Simulation summary

triclinic C26H36N4O8Zn (P-1) | r²SCAN+rVV10 | elastic constant C24 -3.2 GPa | elastic constant C25 0.5 GPa | elastic constant C26 -2.4 GPa | elastic constant C34 -10.7 GPa | elastic constant C35 -3.2 GPa | elastic constant C36 3.3 GPa
rhombohedral Ga2AlSn (R-3m) | r2SCAN meta-GGA | elastic constant C11 75.7 GPa | elastic constant C12 46.3 GPa | elastic constant C13 39.5 GPa | elastic constant C33 126 GPa | elastic constant C44 30.6 GPa | elastic constant C14 0.9 GPa
BaH2 (Pnma) | r2SCAN meta-GGA | elastic constant C44 18.2 GPa | elastic constant C55 20.0 GPa | elastic constant C66 17.6 GPa
1T'-TaTe2 | r²SCAN+rVV10 | elastic constant C46 16.8 GPa
tetragonal La2Ag4GaAl3 (P-4m2) | r2SCAN meta-GGA | elastic constant C11 127 GPa | elastic constant C12 45.3 GPa | elastic constant C13 71.4 GPa | elastic constant C33 107 GPa | elastic constant C44 41.4 GPa | elastic constant C66 26.8 GPa
orthorhombic Mn2CoGa (Imm2) | r2SCAN meta-GGA | elastic constant C44 46.9 GPa | elastic constant C55 129 GPa | elastic constant C66 130 GPa
monoclinic TmCuW2O8 (P2/c) | r2SCAN meta-GGA | elastic constant C11 247 GPa | elastic constant C12 78.6 GPa | elastic constant C13 114 GPa | elastic constant C22 131 GPa | elastic constant C23 80.2 GPa | elastic constant C33 213 GPa
FeV3(PO4)6 (R3) | r²SCAN+U | elastic constant C11 135 GPa | elastic constant C12 12.2 GPa | elastic constant C13 45.0 GPa | elastic constant C33 89.6 GPa | elastic constant C44 43.7 GPa | elastic constant C14 -6.2 GPa
monoclinic Sr2In2Sn3 (C2/m) | r2SCAN meta-GGA | elastic constant C44 20.7 GPa | elastic constant C55 18.1 GPa | elastic constant C66 27.9 GPa | elastic constant C15 -2.6 GPa | elastic constant C25 -2.0 GPa | elastic constant C35 -0.1 GPa
hexagonal La3CoIn (P6_3/mmc) | r2SCAN meta-GGA | elastic constant C11 66.9 GPa | elastic constant C12 31.3 GPa | elastic constant C13 25.8 GPa | elastic constant C33 85.4 GPa | elastic constant C44 22.3 GPa
rhombohedral YMg2Au2Ga2 (R-3m) | r2SCAN meta-GGA | elastic constant C11 161 GPa | elastic constant C12 69.3 GPa | elastic constant C13 62.5 GPa | elastic constant C33 75.1 GPa | elastic constant C44 39.6 GPa | elastic constant C14 -6.9 GPa
tetragonal RbBa4P3O (I4/mcm) | r²SCAN+rVV10 | elastic constant C11 67.8 GPa | elastic constant C12 14.4 GPa | elastic constant C13 19.3 GPa | elastic constant C33 70.3 GPa | elastic constant C44 18.3 GPa | elastic constant C66 14.7 GPa
orthorhombic Ca2CuAl2 (Immm) | r2SCAN meta-GGA | elastic constant C44 24.8 GPa | elastic constant C55 19.0 GPa | elastic constant C66 58.8 GPa
monoclinic CsAuPSe2S (C2/m) | r²SCAN+rVV10 | elastic constant C46 0.5 GPa
orthorhombic Ir5PdAl6 (Cmmm) | r2SCAN meta-GGA | elastic constant C44 129 GPa | elastic constant C55 130 GPa | elastic constant C66 5.1 GPa
tetragonal LaMg8Cu4 (I4/mmm) | r2SCAN meta-GGA | elastic constant C11 117 GPa | elastic constant C12 25.4 GPa | elastic constant C13 30.8 GPa | elastic constant C33 110 GPa | elastic constant C44 15.4 GPa | elastic constant C66 15.2 GPa
monoclinic Ca2La3Pt2 (C2/m) | r2SCAN meta-GGA | elastic constant C46 -1.1 GPa
monoclinic Cu2HgIn2S5 (Cm) | r2SCAN meta-GGA | elastic constant C11 114 GPa | elastic constant C12 37.9 GPa | elastic constant C13 55.6 GPa | elastic constant C22 111 GPa | elastic constant C23 57.8 GPa | elastic constant C33 94.6 GPa
Sc5MgIn4 (Pmmm) | r2SCAN meta-GGA | elastic constant C44 60.7 GPa | elastic constant C55 46.3 GPa | elastic constant C66 60.2 GPa
CsLuS2 (R-3m) | r²SCAN+rVV10 | elastic constant C11 93.7 GPa | elastic constant C12 24.5 GPa | elastic constant C13 27.3 GPa | elastic constant C33 105 GPa | elastic constant C44 30.2 GPa | elastic constant C14 11.3 GPa
triclinic Co2P3O10 (P-1) | r²SCAN+U | elastic constant C44 33.3 GPa | elastic constant C55 30.8 GPa | elastic constant C66 22.6 GPa | elastic constant C14 -3.0 GPa | elastic constant C15 14.1 GPa | elastic constant C16 5.1 GPa
triclinic C20H28S4 (P-1) | r²SCAN+rVV10 | elastic constant C11 21.2 GPa | elastic constant C12 6.6 GPa | elastic constant C13 9.9 GPa | elastic constant C22 17.6 GPa | elastic constant C23 6.4 GPa | elastic constant C33 18.1 GPa
Sr3Ag4Zn4 (Immm) | r2SCAN meta-GGA | elastic constant C11 54.9 GPa | elastic constant C12 30.1 GPa | elastic constant C13 40.3 GPa | elastic constant C22 72.0 GPa | elastic constant C23 49.0 GPa | elastic constant C33 76.0 GPa
orthorhombic SbSe (Imm2) | r²SCAN+rVV10 | elastic constant C11 95.8 GPa | elastic constant C12 6.1 GPa | elastic constant C13 37.7 GPa | elastic constant C22 42.8 GPa | elastic constant C23 1.6 GPa | elastic constant C33 49.0 GPa